Computed values

With PBEsol ΔSCF on r2SCAN+rVV10 geometries, we obtain for a Si atom (in C3H9Si; bonded to 3 C, and to O of the surface) of reacted SiMe3Cl (split into C3H9Si (on O) and Cl (on Zr)) on monoclinic ZrO2(001) hydroxylated to 7.5 bridged OH groups/nm² (adsorbed at a surface density of 0.93 × 10¹⁴ per cm²) (remark: not checked against measurements; other products may be lower) a ΔBE(Si 2p3/2) vs. Si bonded to 3 C and 1 Cl in Me3SiCl(g) of -1.21 eV.

With HSE06 ΔSCF on r2SCAN+rVV10 geometries, we obtain for a Si atom (in C4H12NSi; bonded to 2 H and N, and to Si of the surface) of the adsorbed product of the step Si-H* + SiH2(NEt2)2 → Si-SiH2(NEt2)* + HNEt2 on Si0.5Ge0.5(100)-(2×1) with the dangling bond of every dimer atom saturated by one H (adsorbed at a surface density of 0.82 × 10¹⁴ per cm²) (remark: not checked against measurements; one random arrangement of the alloy; the product may have lower forms) a Si 2p3/2 core-level shift (CLS) vs. gas-phase BDEAS Si bonded to 2 H and 2 N of -1.25 eV.

Calculations on a Si atom (in SiH3; bonded to 3 H, and to Si of the surface) of reacted SiH2 (turned into SiH3 (with H from the slab, on Si)) on Si(111), with one H on each top Si atom (coverage 0.87 per nm²) with r2SCAN ΔSCF on r2SCAN+rVV10 geometries (remark: not checked against measurements; other products may be lower) yield a ΔBE(Si 2p3/2) vs. gas-phase SiH2 (reference Si bonded to 2 H) of -3.46 eV, a Si 2p3/2 initial-state shift vs. Si bound to 2 H in SiH2(g) of -0.60 eV and a screening contribution to the Si 2p3/2 binding energy shift with respect to Si bound to 2 H atoms in gaseous SiH2 of -2.86 eV.

Calculations on a Si atom (in C3H9Si; bonded to 3 C, and to 3 Ta of the surface) of reacted SiMe3Cl (split into C3H9Si (on Ta) and Cl (on Ta)) on clean Ta(110) (adsorbed at a surface density of 0.81 × 10¹⁴ per cm²) with RPBE ΔSCF on r2SCAN+rVV10 geometries (remark: not checked against measurements; other products may be lower) yield a Si 2p3/2 core-level shift relative to Si bonded to 3 C and Cl in gas-phase SiMe3Cl (adsorbate-free surface's work function added) of -2.32 eV.